* Ru(CH₂CHCHCH₂)(ad) + O(ad) → Ru(ad) + CH₂CHCHCH₂O(ad) on Ru(0001): harmonic transition-state theory on optB88-vdW//rev-vdW-DF2 (remark: the same calculation in rev-vdW-DF2 missed its lab check on barriers) 200 °C forward rate constant per site at unit coverages, log10(k/s⁻¹) -7.9, 300 °C forward rate constant per site at unit coverages, log10(k/s⁻¹) -4.2, 400 °C forward rate constant per site at unit coverages, log10(k/s⁻¹) -1.5, common logarithm of the rate constant of the back reaction in s⁻¹ per site, at 300 °C and unit coverages 3.2
* conversion of the ring species cyclo[CCHCHCH(O)CHCH]* to cyclo[CCCHCH(O)CHCH]* with release of H* onto Mo(110): harmonic transition-state theory on RPBE//rev-vdW-DF2 log10 of the rate constant of the forward reaction in s⁻¹ at 200 °C 9.6, log10 of the rate constant of the forward reaction in s⁻¹ at 300 °C 10.2, log10 of the rate constant of the forward reaction in s⁻¹ at 400 °C 10.7, common logarithm of the rate constant of the back reaction in s⁻¹ per site, at 300 °C and unit coverages 4.5